HSE03 gives a sheet of PuBr3-type NdBr3 (layer count 2) an ionization energy of 7.43 eV.
HSEsol+SOC predicts that Ta5Ru (110) (space group P4/mmm, no. 123) (film 4.5 angstroms in thickness) has a density of states within about 0.2 eV of the Fermi level of 0.851 states/eV per atom.
r2SCAN+rVV10 predicts that a sheet of SnGeS3 (space group P21/c) (2 layers) has a hole mass (harmonic mean over directions) of 0.743 m_e.
r²SCAN gives Ge substituting for Sn (site 1 of 2) in InSn3Te4 (space group P4/mmm) (1 in 12) a substitution energy of 0.61 eV.
HSE predicts that a neutral Ir antisite on the Ge site in LaIrGe (space group P63/mmc, no. 194) (cell size N_atoms = 24) has a density of states within about 0.4 eV of the Fermi level of 0.588 states/eV per atom.
HSE gives the (010) surface of TlFeBr3 (space group Pnma) (3.8 Å film) an electron affinity of 3.24 eV.
vdW-DF-cx predicts that a substitutional Sn impurity at the Al site (next to 6 Al and 6 Cu) in Cu3Al4 (space group R-3m, no. 166) (6.25% Sn doping) has a density of states within about 0.4 eV of the Fermi level of 0.316 states/eV per atom.
r²SCAN predicts that Sc8Ta (001) (space group I4/mmm, no. 139) (film 6.7 angstroms in thickness) has a mean distance to the nearest neighbour of 2.966 Å, a distance between the film's outermost nuclei of 4.633 Å and a shortest distance between two atoms of 2.871 Å.